When RuCoPtSi6 (space group I4mm) is calculated with MACE-MPA-0 (machine-learned potential), the E_f is -0.4 eV/atom.
We ran PBEsol on ZrVMoSi6 (space group P2) and found that its E_f is -0.6 eV/atom.
We ran LAK on NbV3O8 (space group Immm) (remark: doubtful: it includes the strain energy of another functional's geometry) and found that its E_f is -2.8 eV/atom.
When MgSiP2 (space group Pna21) is calculated with PBE+D3 (remark: doubtful: it includes the strain energy of another functional's geometry), the E_f is -0.5 eV/atom.
When ordered In0.5Al0.5As0.5Sb0.25P0.25 (space group P1) (P1 chemical order, 67% hetero-pairs) is calculated with MACE-MPA-0 (machine-learned potential), the E_f is -0.3 eV/atom.
We ran PET-OMat-S (machine-learned potential) on ordered Hg0.5Zn0.5Se (space group P3m1) and found that its E_f is -0.4 eV/atom.
We ran PBEsol on ordered Mg0.2Cd0.2Zn0.6Se (space group R3m) and found that its E_f is -0.7 eV/atom.
We ran PBE on TiMoCo2Al4 (space group Pmm2) and found that its E_f is -0.2 eV/atom.
We ran r2SCAN on WReSe4 (space group P-6m2) (remark: doubtful: it includes the strain energy of another functional's geometry) and found that its E_f is -0.3 eV/atom.
When HfZrGa (space group Ima2) is calculated with PBE (remark: doubtful: it includes the strain energy of another functional's geometry), the E_f is -0.4 eV/atom.
We ran LDA on GeZn2PAs (space group P4mm) (remark: doubtful: it includes the strain energy of another functional's geometry) and found that its E_f is 0.2 eV/atom.
When Ti3SiSe8 (space group C2/m) is calculated with PBEsol, the E_f is -0.8 eV/atom.
We ran LDA on Hf2Ti2NbN5 (space group Cm) and found that its E_f is -2.3 eV/atom.
When Ba2LaRuO6 (space group C2/m) is calculated with MACE-MPA-0 (machine-learned potential), the E_f is -2.5 eV/atom.
When PtCoTe2 (space group R-3m) is calculated with PBE (remark: doubtful), the E_f is 0.1 eV/atom.
We ran r2SCAN on TaWO4 (space group Pmn21) (remark: doubtful: it includes the strain energy of another functional's geometry) and found that its E_f is -2.4 eV/atom.